tetragonal AgCa2Y (space group P4mm)
functional: HSE06
DOS near E_F (about ±0.4 eV): 0.815 states/eV per atom

monoclinic AsIn4P3S8Se8 (space group C2)
functional: PET-OMat-S+D3(BJ) (machine-learned potential)
aggregate shear-wave velocity V_S: 1.602 km/s
θ_D from the mean sound velocity: 180.6 K

YTlSeTe (space group P-6m2), (11-20) surface, 8.4 Å film
functional: HSE06
avg. NN distance r_NN: 2.918 Å
vertical distance between the film's topmost and bottommost nuclei: 7.346 Å
shortest interatomic contact: 2.692 Å

thortveitite (O7Sc2Si2) (space group C2/m), Bi_Si, site fraction 1/8
functional: PBEsol
calculated largest energy gap near the Fermi level: 2.706 eV
calculated E_gap (HOMO-LUMO): 0.442 eV

tetragonal AgIn5La (space group P4/mmm), neutral Vac_In (11-fold site), 28-atom supercell, elemental reference states
functional: PBEsol
defect formation enthalpy ΔH_f: 0.92 eV

orthorhombic CaCu2O3 (space group Pmmn), Sb_Ca, site fraction 1/8
functional: PBEsol
ΔE_sub: 4.38 eV

tetragonal Cu3Ni (space group I4/mmm), (100) slab, 5.3 Å thick film
functional: HISS
WF: 4.44 eV

YNi3Zn2 (space group Cmmm), neutral O interstitial, 36-atom cell
functional: PBEsol
DOS near E_F (about ±0.4 eV): 0.621 states/eV per atom

tetragonal Bi2O2Te (space group I4/mmm)
functional: Hartree-Fock
calculated largest energy gap near the Fermi level: 4.843 eV
calculated E_gap (HOMO-LUMO): 4.843 eV

rhombohedral N2Sc2Zr (space group R-3m), (11-20) slab, 9.6 Å thick film
functional: HSE06
DOS near E_F (about ±0.2 eV): 0.403 states/eV per atom

cubic CoRuScZr (space group F-43m), (110) slab, 8.9 Å thick film
functional: PBEsol
WF: 4.16 eV

orthorhombic GaIr3La4 (space group Pmm2), Co_Ir (site 2 of 3), site fraction 1/12
functional: r2SCAN
DOS near E_F (about ±0.4 eV): 0.619 states/eV per atom

AlGa3Te3S (space group Cm)
functional: rev-vdW-DF2
V/N: 28.3 Å^3/atom

Ba3SrTaNbO9 (space group P3m1)
functional: r2SCAN
reciprocal of the direction-averaged inverse hole effective mass: 1.868 m_0

monoclinic Cu2Ru3TaTi4 (space group Cm), neutral Cu_Ru (site 1 of 3), cell size N_atoms = 30
functional: SG4
DOS near E_F (about ±0.4 eV): 0.720 states/eV per atom

Ba2Mg6Ge3 (space group P31m), neutral Ba vacancy, 33-atom cell
functional: r2SCAN
DOS near E_F (about ±0.4 eV): 0.353 states/eV per atom

monoclinic Al2CoNb4Ru3 (space group C2)
functional: PBEsol
remark: doubtful: the cell and its end members may not have kept one structure
ΔH_mix relative to Nb2Co2Al (Immm) and Nb2Ru2Al (Immm): 7.810 meV per atom

TiPdCuIn (space group F-43m)
functional: MACE-MPA-0 (machine-learned potential)
remark: without LO-TO splitting
highest Γ-point phonon frequency: 170 cm⁻¹

trigonal Al3F4GaS4 (space group P3m1)
functional: PBEsol+D3(BJ)
reciprocal of the direction-averaged inverse hole effective mass: 1.970 m_0

orthorhombic Ru5V3 (space group Pbam), Fe_V (8-fold site), site fraction 1/12
functional: r2SCAN+rVV10
remark: doubtful: it includes the strain energy of another functional's geometry
ΔE_sub: 1.17 eV

β-CNb2 (space group P-31m), Bi_Nb, site fraction 1/18
functional: PBEsol
DOS near E_F (about ±0.4 eV): 0.491 states/eV per atom

monoclinic ClH2LuO2 (space group P21/m), (010) slab, 3.5 Å thick film
functional: PBEsol
surface energy σ: 0.36 J/m^2

HfWCr4 (space group F-43m), neutral Cr vacancy, 24-atom cell, from the pure elements
functional: r2SCAN
defect formation enthalpy ΔH_f: 2.61 eV

orthorhombic KRbS (space group Pnma)
functional: HISS
calculated largest energy gap near the Fermi level: 3.746 eV
calculated E_gap (HOMO-LUMO): 3.746 eV